bulk GaAs (F-43m) in which 3.12% of the gallium sites are occupied by silicon (impurity density 6.9×10²⁰ cm⁻³), periodic arrangement of neutral dopant atoms, cell size and shape as in the undoped r2SCAN bulk by r2SCAN meta-GGA (remark: not checked against measurements; rough, as the carriers share unlike valleys) -> calculated lattice-strain contribution to the doping-induced band gap change -0.026 eV
zinc-blende silicon carbide, Cd-on-Si substitution (CdSi), 1E20 defects/cc, defect charge -2, free-carrier scattering off by r²SCAN + T-matrix and Boltzmann transport (remark: this method missed its lab check on dopants that give free carriers) -> avg. phonon-defect scattering rate (ΔM only, f = 2 THz) 0.75 ns⁻¹, avg. phonon-defect scattering rate (ΔM only, f = 3 THz) 5.8 ns⁻¹, avg. phonon-defect scattering rate (ΔM only, f = 4 THz) 40 ns⁻¹, avg. phonon-defect scattering rate (ΔM only, f = 6 THz) 350 ns⁻¹, avg. phonon-defect scattering rate (ΔM only, f = 8 THz) 85 ns⁻¹, avg. phonon-defect scattering rate (ΔM only, f = 12 THz) 58 ns⁻¹
yttrium monosilicide (YSi) [Cmcm, No. 63], V_Y-V_Si divacancy by r2SCAN meta-GGA (remark: not checked against measurements; a lower path may exist; uses lower magnetic states in which it wasn't relaxed) -> saddle-point volume minus initial-state volume for a jump along b -2.9 Å3, Vineyard attempt frequency along b 570 THz, absolute value of the imaginary vibrational frequency of the transition state for the hop along b 4.4 THz
Ru2Al3 [I4/mmm], randomly placed interstitial O atoms, 6.0 per 100 lattice sites, atoms at rest, averaged over directions by r²SCAN + Kubo-Greenwood on PBEsol geometries (remark: not checked against measurements; a cell changed shape, which a film might not allow) -> ρ0 77.5 micro-ohm cm, residual resistivity per unit defect concentration 13 μΩ cm per % of sites